Calculated properties

Crystal & Symmetry & System & Functional & Remark & Result \\
\hline
4H-silicon carbide & P6$_3$mc, no. 186 & F on the C site adjacent to Ti on the Si site (F$_{\mathrm{C}}$–Ti$_{\mathrm{Si}}$), lowest formation energy configuration for each q & HSE06 & its two charges lie on unlike sites or axes; not checked against measurements & trap level E$_t$ − E$_v$ (0/+1) 2.00 eV; pressure derivative of the (+1/0) level position above the valence-band maximum 15 meV/GPa; d(E$_C$ − E$_T$)/dp, +1/0 level -12 meV/GPa \\
4H-SiC (P63mc) with Bi on 1.56% of the C sites (7.6×10²⁰ cm⁻³) & - & periodic array of neutral dopants, site beside 4 Si (hexagonal), at the undoped r2SCAN lattice, site symmetry 3m, no spin-orbit coupling & r2SCAN & not checked against measurements; another form is close in energy, and other methods may prefer it; the valence band edge is ill-defined & energy shift upon doping of the lowest component of the split valence band maximum -0.171 eV; spectral weight in the lowest-energy level arising from valence band edge splitting 67 %; doping-induced shift of the second-lowest VBM-derived level 0.531 eV; weight of the second-lowest split VBM level in the spectral function 28 % \\
B3 aluminum antimonide & - & Cu on the Al site (Cu$_{\mathrm{Al}}$), dopant-favourable growth limit, (Δμ_Cu, Δμ_Al) = (-0.11, -0.48) eV with respect to the elements & r2SCAN+rVV10 with HSE06 band edges & not checked against measurements & E$_{form}$ at the VBM (q = -1) 2.10 eV; E$_{form}$ at the VBM (q = -2) 2.94 eV; formation energy ΔE$_f$ with the Fermi level at the center of the bandgap 1.19 eV \\
Si(100)-p(2×2) (clean, buckled dimers) & - & Ta atom (in C12H29N3Ta; bonded to 3 N, and to Si of the surface) of reacted Ta(NtBu)(NEt2)3 (split into C12H29N3Ta (on Si) and C4H10N (on Si)), at a coverage of 0.42/nm² & r2SCAN+rVV10 & other products may be lower & length of the shortest tantalum–nitrogen bond 1.93 Å; longest Ta–N bond length 1.97 Å; d(Ta–Si_surf) 2.53 Å; vertical position with respect to the top non-H surface atom prior to adsorption 2.0 Å \\
isolated slab of 12 cation layers cleaved from bulk α-Al$_2$O$_3$ (corundum, R$\bar{3}$c) along the (10$\bar{1}$0) plane & - & 2 oxygen per 62 Å² of each face exchanged for 2 fluorine apiece, indices for lattice parameters 4.8, 4.8 and 13.0 Å & r2SCAN on r2SCAN+rVV10 geometries & not checked against measurements & absolute vacuum-level difference between the two surfaces 0.00 eV \\
ScAl intermetallic & Pm$\bar{3}$m, no. 221 & unsupported nanowire of diameter 1.08 nm with its axis along [100], made, 16 atoms/cell, cell formula Al$_8$Sc$_8$, 300 K, I ∥ wire axis & r2SCAN & not checked against measurements; magnetic here, unlike the bulk, perhaps spuriously; functionals differ widely on its moments; its moments gain little, and may vanish with more k-points & ballistic conductance 6.62 G₀; ballistic conductance per unit cross-sectional area 0.563 ×10¹⁵ S/m²; ratio of ballistic conductance per cross-sectional area to that of the bulk 1.49; σ/σ$_{bulk}$ (same constant τ) 1.52; ballistic conductance fraction max(G↑, G↓)/(G↑ + G↓) 50 % \\
Ni$_2$Al$_3$ intermetallic & P$\bar{3}$m1, no. 164 & vacancy-mediated Sb diffusion, substitutional on the Al site, paired with V_Al & optB86b-vdW on r2SCAN geometries & the same calculation in r2SCAN missed its lab check; an upper bound & activation energy of diffusion at a fixed vacancy concentration 0.48 eV \\
β-silicon nitride & P6$_3$/m, no. 176 & Fe interstitial (Fe$_{\mathrm{i}}$), defect conc. 1E20/cm3, q = +2, 4 unpaired e⁻, directional avg., excl. free-carrier scattering & r2SCAN + T-matrix and Boltzmann transport & this method missed its lab check on dopants that give free carriers; the defect's scattering is probably a little low; leaves out scattering by the defect's spin or reorientation; this method makes the pure crystal's conductivity far too high; rough, as an atom is too loosely held to be harmonic & 1/κ$_{defective}$ − 1/κ$_{pristine}$ at 300 K 2.6 m K/kW \\
gaseous Ru(NH2)2F3 & - & - & ωB97X-D3(BJ) & - & electric dipole moment 4.14 D \\
amorphous mixed oxide of indium, gallium and zinc in the atomic proportions 1:2:1 & - & Ga atom (neighbours O at 1.79, 1.80, 1.88 and 1.90 Å; nearest metal Ga at 3.12 Å; 2.42 Å from the defect) at interstitial H (charge +1; as a hydroxyl; nearest metals Ga at 2.4 Å, Ga at 2.5 Å, Zn at 2.9 Å, In at 3.1 Å and Ga at 3.2 Å) & r2SCAN & not checked against measurements; a learned potential made the glass; without the cell's charged background, about 0.2 eV higher per unit of positive charge; with the core hole its sign may differ & initial-state contribution to the Ga 1s binding energy shift from the average over Ga atoms in the defect-free film 0.27 eV; Ga 1s binding energy shift in the initial-state approximation, relative to the same atom without the defect 0.39 eV \\
Mo-doped In$_2$O$_3$ (Ia-3, 9.5×10²⁰ cm⁻³, 3.12% of In sites substituted) & - & periodically repeated neutral dopants, site with 6 O neighbors and point symmetry -3, r2SCAN lattice constants of the pristine host, no SOC & HSE06 on r2SCAN geometries & not checked against measurements; another form is close in energy, and other methods may prefer it & projection of the CBM state onto Mo 7.0 %; minority-spin CBM minus majority-spin CBM -0.031 eV \\
lithium- and phosphorus-codoped wurtzite AlN, with 16.7% and 16.7% of cation sites occupied, respectively & - & 0 GPa, one Al$_{32}$Li$_8$P$_8$N$_{48}$ quasirandom supercell, spatially uniform +P to −P switching through P6_3/mmc & HSE06 on r2SCAN+rVV10 geometries & - & calculated band gap (at the transition state) 1.70 eV \\
SiO$_2$ on the basal planes of 4H-SiC & - & O atom (bonded to 2 Si at 1.60 to 1.76 Å with an angle of 116°; 2.9 Å from the defect's centre; 0.4 Å into the amorphous SiO2 from the interface at the C face (000-1) of 4H-SiC) at a Si vacancy (charge -1; spin moment 1 μB; 1.4 Å into the 4H-SiC from the interface at the C face (000-1) of 4H-SiC) in a stack & r2SCAN ΔSCF on HSE06 geometries & atoms' shifts narrowly missed their lab check; one small model of the interface; the mean of any spin-split line; atoms move off their sites & O 1s XPS peak shift toward higher binding energy from the average position inside the amorphous SiO$_2$ before the defect is introduced -2.27 eV \\
gallium zinc oxide (amorphous, 2 Ga per 1 Zn) & - & Ga atom (bonded to 4 O; 3.14 Å from the defect) at interstitial H (charge -1; as a hydroxyl; nearest metals Zn at 2.3 Å, Ga at 2.5 Å, Ga at 3.1 Å, Zn at 3.4 Å and Ga at 3.4 Å) & r2SCAN & not checked against measurements; a learned potential made the glass; metals trap two of the electrons; without the cell's charged background, about 0.2 eV higher per unit of positive charge; with the core hole its sign may differ & initial-state contribution to the Ga 1s binding energy shift from the average over Ga atoms in the defect-free film -0.24 eV; Ga 1s binding energy shift in the initial-state approximation, relative to the same atom without the defect -0.18 eV \\
scandium aluminum nitride (ScAl$_7$N$_8$) & Cm, no. 8 & Ce on the Sc site (Ce$_{\mathrm{Sc}}$), alloy with an ordered atomic arrangement & DD-RSH-CAM & - & r$_{min}$(Ce–N), charge state q = +1 2.13 Å; Ce displacement from the ideal lattice site, charge state +1 0.02 Å; r$_{min}$(Ce–N), charge state q = 0 2.23 Å; Ce displacement from the ideal lattice site, charge state 0 0.05 Å \\
amorphous form of Ga$_2$O$_3$ & - & O atom (bonded to 3 Ga; 3.58 Å from the defect) at interstitial H (charge -1; as a hydroxyl; nearest metals Ga at 2.5 Å, Ga at 2.6 Å, Ga at 2.9 Å, Ga at 3.2 Å and Ga at 3.2 Å) & LAK on r2SCAN geometries & such values missed their lab check; a learned potential made the glass; it may ionize in a larger cell; metals trap two of the electrons & C_Q(¹⁷O) 3.72 MHz \\
O solute at the fcc Ir Σ7 (321)[$\bar{1}$11] STGB & - & segregant areal density 1.21 nm^-2 & RPBE & the same calculation in r2SCAN missed its lab check & segregation energy at the most stable site, relative to the most stable site in bulk Ir (negative = bound) -1.14 eV \\
indium aluminum nitride (InAl$_7$N$_8$) & Cm, no. 8 & Re on the In site (Re$_{\mathrm{In}}$), alloy with an ordered atomic arrangement & HSE06 & - & r$_{min}$(Re–N), charge state q = +1 1.89 Å; Re displacement from the ideal lattice site, charge state +1 0.25 Å; r$_{min}$(Re–N), charge state q = 0 1.97 Å; Re displacement from the ideal lattice site, charge state 0 0.42 Å; r$_{min}$(Re–N), charge state q = -1 2.07 Å; Re displacement from the ideal lattice site, charge state -1 0.16 Å \\
amorphous mixed oxide of indium, gallium and zinc in the atomic proportions 2:3:1 & - & O atom (bonded to 2 Ga and 1 Zn; 3.77 Å from the defect) at interstitial H (charge -1; as H on metal; nearest metals Ga at 1.6 Å, Ga at 2.3 Å, Ga at 2.5 Å, Ga at 2.7 Å and Ga at 3.0 Å) & r2SCAN & not checked against measurements; a learned potential made the glass; usually not the lowest form at this charge; without the cell's charged background, about 0.2 eV higher per unit of positive charge; with the core hole its sign may differ & initial-state contribution to the O 1s binding energy shift from the average over O atoms in the defect-free film -0.08 eV; O 1s binding energy shift in the initial-state approximation, relative to the same atom without the defect -0.01 eV \\
the reaction CH3C(C)CH2* → CH3C(C)CH* + H* on Al/Ru-terminated RuAl(110) & - & - & optB88-vdW//rev-vdW-DF2 & the same calculation in rev-vdW-DF2 missed its lab check & activation energy from the adsorbed reactant 0.65 eV \\
the reaction Rh(CH2CHCH2)(CO)2* → Rh(CO)2* + CH2CHCH2* on Si-terminated MnP-type RhSi(011) (axes b < a < c) precovered with 12.6 H per nm² & - & 1.58 nm² cell & optB88-vdW//rev-vdW-DF2 & the same calculation in rev-vdW-DF2 missed its lab check on clean surfaces' barriers; the surface itself rearranges; the layer rearranges into a higher form than its reference, and a lower one may exist; only an estimate, as no saddle converged & E$_{TS}$ relative to the gas-phase reactant -1.09 eV; change in apparent activation energy relative to the clean surface, both measured from the gas phase 1.58 eV \\
gallium zinc oxide (amorphous, 1 Ga per 1 Zn) & - & Ga atom (bonded to 4 O at 1.82 to 1.89 Å) (the lower in coupling of 2 such), quenched sample no. 6, free of defects & HSE06 on r2SCAN geometries & such values missed their lab check; a learned potential made the glass & nuclear quadrupole coupling constant C_Q of ⁷¹Ga 15.5 MHz \\
interstitial O near the interface of amorphous HfO2 on monolayer MoS2 & - & 0.1 Å into the monolayer MoS2 from interface 1, bonded to 1 S at charge 0, bonded to 1 H + 1 Hf at charge -2 & HSE06+D3(BJ) & one site in one model; a metastable level; the defect moves or rebonds away from this site; this method missed its lab check; includes rebonding & configuration-coordinate difference ΔQ between the -1 and -2 charge states 9.3 amu^½ Å \\
Cu thermal ALD on Cu(111) with alternating [Cu(iPr-amd)]2 and H$_2$O$_2$ pulses, [Cu(iPr-amd)]2 first & - & doses: 10 Pa for 2 s then 100 Pa for 10 s, with 5 s purges, iPr-amd: N,N'-diisopropylacetamidinate & a mean-field microkinetic model on r2SCAN+rVV10//rev-vdW-DF2 (worse than guessing on published processes) & this model missed its lab check; the precursor already loosens a ligand as it lands; the model has no sink for the precursor's carbon, so any that stays limits growth; saturation is unsure, as dense layers rebuild the surface; no growth of Cu, with solid C favoured; that may be false, as this functional puts deposition too far uphill & net growth per cycle (GPC) of Cu at 100 °C 0.00 atoms/nm² \\
α-quartz SiO2 & P3221 & vacancy of Si next to interstitial H, net spin 1 μB at charge 0 and 0 μB at charge -1, in a metastable form at charge 0 and -1 & r2SCAN & such values missed their lab check & emission linewidth at 0 K for electron capture by the 0 charge state 0.64 eV; emission FWHM at 0 K for hole capture in charge state -1 0.55 eV \\
wurtzite aluminum nitride & P6$_3$mc, no. 186 & native N interstitial adjacent to a native N interstitial (N$_{\mathrm{i}}$–N$_{\mathrm{i}}$), charge 0, C1 symmetry, atom: the other of the defect's two N, with 2 N and 3 Al as neighbours & r2SCAN & - & single-atom spring constant k$_{max}$ along the stiffest direction with all other atoms clamped 66.4 eV/Å²; on-site IFC (intermediate axis, other atoms fixed) 51.1 eV/Å²; on-site IFC (softest axis, other atoms fixed) 11.0 eV/Å² \\
the gas-phase dissociation VEt4⁺ (rearranged) → VEt3 + C2H5⁺ & - & - & ωB97M-V//ωB97X-D3(BJ) & not checked against measurements & fragmentation energy at 0 K 4.39 eV \\
V_As near the Al$_2$O$_3$/As-terminated In$_{0.5}$Ga$_{0.5}$As(001) interface & - & 1.1 Å into the In0.5Ga0.5As from interface 1, the upper As-terminated (001) face of In0.5Ga0.5As against Al2O3, at a site bonded to 1 Al + 1 Ga + 1 In, Fermi level at the VBM of In0.5Ga0.5As, against grey As & HSE06 & one site in one model; a charge may be bound only by the small cell; not checked against measurements & defect formation energy E$_f$ for q = 0 1.57 eV \\
Cl adatom on the Ni-terminated (100) facet of δ-Ni$_2$Si, with lattice parameters b < a < c and 2.9 PF$_3$ per nm² preadsorbed & - & surface cell area 1.05 nm² & r2SCAN+rVV10//rev-vdW-DF2 & the same calculation in rev-vdW-DF2 missed its lab check on clean surfaces & energy of adsorption (negative = exothermic) -3.57 eV; shift in adsorption energy vs. the clean surface (positive if weaker) 0.11 eV \\
A-lanthana & - & Ge on the La site adjacent to Y on the La site (Ge$_{\mathrm{La}}$–Y$_{\mathrm{La}}$), charge 0, spin 1/2, about Cs symmetry, nucleus: La with 7 O at 2.37 to 2.83 Å, 3.87 Å from the atom with the most spin, mean of 2 alike & PBEsol on HSE06 geometries & this charge is never the stable one & Voronoi atomic spin population ρ 0.007 electrons \\
CH3N adsorbed on Al/Cu-terminated θ-CuAl2(101) & - & - & rev-vdW-DF2 & - & q$_{ads}$ (Bader) -1.42 e; ΔΦ (after minus before adsorption) at one adsorbate per 1.41 nm² -0.19 eV; largest harmonic frequency of the adsorbed species 2972 cm⁻¹ \\
amorphous In-Ga-Zn oxide (In:Ga:Zn = 1:4:1) & - & O atom (of a hydroxyl; neighbours Ga at 1.97 Å (which has 4 O), Ga at 1.97 Å (5 O); H at 0.983 Å; 0.98 Å from the defect) at interstitial H (charge +1; as a hydroxyl; nearest metals Ga at 2.4 Å, Ga at 2.4 Å, Ga at 2.7 Å, In at 3.1 Å and Ga at 3.1 Å), 1 eV broadening, energy scale calibrated to ZnO's measured peak & LAK with a full core hole on r2SCAN geometries & such values missed their lab check; a learned potential made the glass & O K-edge onset energy (σ = 0.25 Mb) 534.05 eV; E$_{centroid}$ (O K-edge XAS, 528–548 eV) 539.61 eV; O K-edge XANES peak energy (peak 1 of 2) 538.4 eV; energy of the 2nd of 2 peaks in the O K-edge XANES 546.9 eV \\